Ba₂Ni₄Sn₃Bi (space group P4̄m2, #115); GGA-PBEsol; energy of formation -0.4 eV per atom
ZrCo₂Ge₃ (space group I4/mmm, #139); r²SCAN; energy of formation -0.4 eV per atom